Simulation summary

Q: What does DD-r²SCAN give for a Be-for-Hf substitution in baddeleyite-type HfO2 (net spin moment: 0 μB for charge 0, 1 μB for charge -1, metastable defect configuration for charge -1) (remark: it has rearranged away from the named sites; the same atoms are lower as another defect; one charge is never the lowest (negative U); one vibration describes it poorly; from an extrapolated curve; such values missed their lab check)?
A: The Huang Rhys factor (charge 0, from the geometry of charge -1) is 36.

Task: estimate the PBE0-D3(BJ)//ωB97X-D3(BJ) result for the homogeneous gas reaction HfF4 + SiH3 → HfF3 + SiH3F (abstraction route) (remark: the same calculation in ωB97M-V missed its lab check on transition metals' reaction enthalpies; strong spin-orbit coupling is left out).
Answer: reaction enthalpy at 298 K 39.2 kJ/mol

Q: What does PBEsol on HSE06 geometries give for a vacancy of La in hexagonal La2O3 (P-3m1) (charge 0, spin 1/2, about C1 symmetry, nucleus: O with 1 O at 1.33 Å and 5 La at 2.78 to 2.91 Å, 1.33 Å from the atom with the most spin) (remark: a lower, rearranged state exists; the state is in doubt)?
A: The isotropic ¹⁷O hyperfine coupling a is -13.8 MHz, the axial ¹⁷O hyperfine coupling b (A∥ = a + 2b) is -58.6 MHz and the net spin on the atom (in its Voronoi cell) is 0.350 electrons.

Task: estimate the GGA-PBEsol result for monoclinic HfO2 of space group P21/c doped with La at a 3.12% cation-site fraction and F at a 1.56% anion-site fraction (stress-free, Hf31LaO63F SQS supercell, one configuration) (remark: not checked against measurements).
Answer: mean optical permittivity 4.92

Q: What does HSE give for D019 Ir3Mo (r2SCAN-optimized geometry)?
A: The mean Fermi velocity is 6.50 ×10⁵ m/s.

Q: What does r²SCAN give for oxygen vacancy with 2 incorporated fluorine atoms near the interface of amorphous Al2O3 on amorphous InGaZnO4 (5.1 Å into the a-Al2O3 from interface 1) (remark: one site in one model; shallow levels aren't counted)?
A: The stable charge across the gap of amorphous InGaZnO4 is 0.00 e.

Task: estimate the PBEsol ΔSCF on r²SCAN geometries result for a vacancy of O next to a vacancy of Si in alpha-quartz SiO2 (P3221) (charge 0, atom: Si with 4 O at 1.61 to 1.69 Å, 1.4 Å from the defect) (remark: such values missed their lab check; the pair came apart as it relaxed; the frozen core may make Si's shifts 10 to 20% too large).
Answer: core-level Si 2p binding-energy shift (relative to the perfect crystal) 0.53 eV

Q: What does r²SCAN on r²SCAN+rVV10 geometries give for a surface P atom (bonded to H, P and 2 In; 0.4 Å below the surface's top heavy atom; one of 4 alike) of InP(100)-(2×2), ending in P dimers with one H each?
A: The Bader charge of P (ground state) is 0.07 e and the Bader charge of P (with the core hole, counting its charge) is -0.46 e.

Task: estimate the scalar-relativistic ωB97M-V result for the isolated neutral F–Mn diatomic system (lowest state found, classical two-body scattering using the repulsive portion of V(R), COM collision energy) (remark: not checked against measurements).
Answer: momentum-transfer cross section (at 100 eV) 2.19 Å², momentum-transfer cross section (at 300 eV) 1.24 Å², momentum-transfer cross section (at 1000 eV) 0.619 Å² and momentum-transfer cross section (at 3000 eV) 0.272 Å²

Task: estimate the r²SCAN+rVV10 result for the reaction [C4H10Si]H* + MoCl5 → [C4H10Si]MoCl4* + HCl at a full inhibitor layer of butylsilane (bound by SiH3(nBu) + H* → SiC4H11* + H2; 2.7 per nm²), less one molecule per cell, on non-crystalline Al2O3 with 7.2 surface OH groups per square nanometer (lateral cell area: 1.11 nm²) (remark: one patch of a glass that a learned potential made; the slab has a lower form).
Answer: reacting H-Cl distance at the transition state 1.37 Å, reacting Mo-Si distance at the transition state 2.65 Å, reacting Si-H distance at the transition state 2.02 Å and reacting Mo-Cl distance at the transition state 3.14 Å

Q: What does transition-state theory on HSE06-D3(BJ)//r²SCAN+rVV10 give for the reaction In(CH3)3(g) + H* → In(CH3)2* + CH4(g) (exchange with a surface group; the molecule's C atom bonds to the surface group's H atom, and the rest of the molecule stays on the surface) at a surface N atom on H-covered GaN(000-1) (H on three top atoms in four, 1.05 nm² cell) (remark: not checked against measurements)?
A: The log10 of the rate of crossing the barrier in s⁻¹ (from the gas at 1 Torr, per free site, 700 °C) is 3.1, the log10 of the rate of crossing the barrier in s⁻¹ (from the gas at 1 Torr, per free site, 900 °C) is 2.7, the log10 of the rate of crossing the barrier in s⁻¹ (from the gas at 1 Torr, per free site, 1100 °C) is 2.4, the log10 of the rate constant of crossing the barrier in s⁻¹ (from the adsorbed state, 700 °C) is 7.0, the log10 of the rate constant of crossing the barrier in s⁻¹ (from the adsorbed state, 900 °C) is 8.2 and the log10 of the rate constant of crossing the barrier in s⁻¹ (from the adsorbed state, 1100 °C) is 9.1.

Q: What does LAK on r²SCAN geometries give for β-Ga2O3 (C2/m) with Si on 8.33% of the Ga sites (3.2×10²¹ cm⁻³) (periodic array of neutral dopants, site beside 4 O, at the undoped r2SCAN lattice, no spin-orbit coupling) (remark: the same calculation in HSE06 missed its lab check)?
A: The calculated change in the band gap (undoped host with as many electrons in jellium) is -0.023 eV, the rise of the absorption edge (undoped host with as many electrons in jellium) is 1.880 eV, the optical effective mass (undoped host with as many electrons in jellium) is 0.585 m_e and the unscreened plasma energy (undoped host with as many electrons in jellium) is 2.73 eV.

Task: estimate the ωB97X-D3(BJ) result for gaseous SiHFBr2 (name: dibromofluorosilane).
Answer: Si-H distance 1.465 Å, Si-F distance 1.587 Å, Si-Br distance (center to ligand) 2.183 Å, Br-Si-Br angle 110 degrees, Br-Si-F angle 108 degrees and Br-Si-H angle 110 degrees

Task: estimate the r²SCAN result for a Ga atom (bonded to 5 O; 2.50 Å from the defect) at interstitial H (charge +1; as a hydroxyl; nearest metals Ga at 2.3 Å, Ga at 2.5 Å, Ga at 2.6 Å, In at 2.7 Å and In at 3.5 Å) in a-In–Ga–Zn–O with cation ratio In:Ga:Zn = 2:2:1 (remark: such values missed their lab check; a learned potential made the glass; includes a lasting rearrangement of the glass).
Answer: quadrupole coupling C_Q of ⁷¹Ga -21.8 MHz and field-gradient asymmetry η 0.47

Q: What does r²SCAN give for a Ga atom (neighbours O at 1.81, 1.83, 1.85 and 1.86 Å; nearest metal Ga at 3.02 Å; 4.39 Å from the defect) at an O vacancy (charge +1; the missing O was bonded to 3 Ga; nearest metals Ga at 1.7 Å, Ga at 2.0 Å, Ga at 2.3 Å, Ga at 3.1 Å and Ga at 3.6 Å) in amorphous Ga2O3 (a-Ga2O3) (remark: a learned potential made the glass; this form is never the stable one in HSE06)?
A: The net s spin on the atom (in its PAW sphere) is 0.003 electrons, the net p spin on the atom (in its PAW sphere) is 0.003 electrons and the net d spin on the atom (in its PAW sphere) is 0.001 electrons.

Q: What does r²SCAN+rVV10 give for a regular Al-O bond near the interface of amorphous HfO2 on amorphous Al2O3 (1.3 Å into the amorphous Al2O3 from interface 1, total charge 0, reaction: Al-O + H2 → Al-H + H-O) (remark: one path at one site in one model; the bonds that change differ from those named; not checked against measurements)?
A: The energy of the initial state relative to the neutral site alone and H2 in the gas is 0.71 eV, the energy of the transition state relative to the neutral site alone and H2 in the gas is 2.03 eV and the energy of the final state relative to the neutral site alone and H2 in the gas is 1.72 eV.